With optB86b-vdW, we obtain for a sheet of WMoSe4 (Pmma) (1 layer) an ionization energy of 5.4 eV. Calculations on CdZn4Se3Te2(11-20) surface (#160) (film thickness 8.3 Å) with DFT-PBEsol yield an ionization energy of 5.5 eV. With HSEsol, we obtain for Al2PAs(100) surface (#31) (film thickness 5.9 Å) an ionization energy of 6.0 eV. Calculations on AlN(001) surface (#225) (film thickness 10.1 Å) with rSCAN yield an ionization energy of 5.0 eV. As measured, AlN (P63mc) has an ionisation energy of 9.5 eV (air-exposed epitaxial film, unchanged after sputter and anneal, synchrotron ARUPS). With DFT (LDA), we obtain for MgO(110) surface (#225) (film thickness 9.0 Å) an ionization energy of 4.6 eV. In the lab, MgO (Fm-3m) shows an ionisation energy of 6.7 eV (MIES). With HSE03, we obtain for a sheet of Sb4Se3Te3 (P2/m) (1 layer) an ionization energy of 5.2 eV. With HSEsol, we obtain for A-type Lu2O3(0001) surface (film thickness 11.4 Å) an ionization energy of 7.7 eV. Calculations on the (010) surface of GeSiO4 (P21212) (9.4 Å film) with DFT-r2SCAN yield an ionization energy of 7.8 eV. With DFT-PBEsol, we obtain for BeCd4Se2Te3(010) surface (#8) (film thickness 6.5 Å) an ionization energy of 5.5 eV. Calculations on the (11-20) surface of MgSiN2 (R3m) (7.7 Å film) with HSE06@PBE yield an ionization energy of 5.8 eV. Calculations on In2CS(11-20) surface (#160) (film thickness 11.5 Å) with DFT (LDA) yield an ionization energy of 5.0 eV. Calculations on 9R-ZnS(11-20) surface (#160) (film thickness 3.8 Å) with RPBE+U yield an ionization energy of 6.4 eV. As measured, ZnS (phase not stated) has an ionisation energy of 7.5 eV. Calculations on a 2D sheet of CrGaS2Br2 (#25) (1L) with DFT (LDA) yield an ionization energy of 6.0 eV. With DFT-PBE, we obtain for the (001) surface of ZrTiO4 (P2/c) (7.7 Å film) an ionization energy of 6.2 eV. Calculations on Sc2TiSiO7(010) surface (#8) (film thickness 4.3 Å) with DFT-PBE yield an ionization energy of 5.3 eV. With DFT-PBE, we obtain for the (010) surface of Ta2O5 (Cmmm) (13.1 Å film) an ionization energy of 5.6 eV.